DFT results

Cd5NiO6 (P31m) was studied in SevenNet-l3i5 (machine-learned potential), where its lowest zone-center optical phonon frequency (negative if imaginary) equals 56.77 1/cm.

CuGeF4 (C2/c) (pressurized to 6 GPa) was studied in DFT-HSE06, where its total magnetic moment per atom equals 0.2 Bohr magnetons per atom.

Cu2HgTiS4 (I-42m) was studied in WC, where its conduction-band effective mass equals 0.67 m_0.

Within DFT-HSE06, B2 CoGa (pressurized to 20 GPa) is found to have an electronic density of states near the Fermi level (within about 0.2 eV) of 0.245 states/eV per atom and an average Fermi velocity of 4.167 10⁵ m/s.

Within DFT-r2SCAN, NaGaCr2O8 (C2/m) (remark: doubtful) is found to have a hole effective mass (harmonic mean over directions) of 2.047 m_0.

4Hc-TaSe2 (P63mc) (biaxial ε∥ = -0.5%, (0001) plane) was studied in r2SCAN+D3(BJ), where its electronic density of states near the Fermi level (within about 0.4 eV) equals 0.629 states/eV per atom, its E_strain equals 0.792 meV per atom and its average in-plane stress (σxx + σyy)/2 (tensile > 0) equals -1.133 GPa.

Ca2MgCu4Ga3 (P-4m2) was studied in DFT-r2SCAN, where its volume equals 18 A^3/atom.

C10H8N2S2 (P21/c) (pressurized to 1.5 GPa) was studied in HSE06+D3, where its conduction-band effective mass equals 1.29 m_0.

Fe3Cu2 (R-3m) was studied in PBEsol+DMFT (remark: not the ground state), where its computed electronic band gap equals 0.0 eV.

Within DFT-r2SCAN, InGa3N4 (R3m) (+4.5% shear strain between [0001] and [1-100]) is found to have a conduction-band effective mass of 0.12 m_0.

Within DFT-HSE06, AlVNb2O8 (Cm) ((001)-layered antiferromagnetic order) is found to have a total magnetic moment per atom of 0.0 Bohr magnetons per atom.

Ca4Cu4TeSSe4 (P-1) was studied in DFT-HSE06, where its computed electronic band gap equals 1.8 eV.

Within MS-B86bl, PtPd2Tl (P4/mmm) (-0.8% biaxial strain in the (001) plane) is found to have an electronic density of states near the Fermi level (within about 0.2 eV) of 0.915 states/eV per atom and an average Fermi velocity of 3.224 10⁵ m/s.

Within DFT-r2SCAN, CuInSi2O6 (R3) (+1% (0001) biaxial strain, out-of-plane dimension fixed) (remark: doubtful) is found to have a hole effective mass (harmonic mean over directions) of 4.230 m_0.

Within DFT-PBEsol, Fe5Mn3 (I4/mmm) is found to have an electronic density of states near the Fermi level (within about 0.2 eV) of 1.170 states/eV per atom, a spin polarization ratio near the Fermi energy of 52.66 %, a shear modulus (VRH average) of 105.5 GPa, a VRH-averaged elastic modulus E of 277.4 GPa, a second-order elastic constant C11 of 434.8 GPa and a second-order elastic constant C12 of 93.54 GPa.

Within DFT-r2SCAN, AgCu5P (P4/mmm) is found to have a volume of 13 A^3/atom.